Simulation summary

compound  symmetry  functional  net spin moment of the cell [μB]  largest spin moment on one atom [μB]
Mn3CoAl4  P4/mmm  r2SCAN  31.59  2.894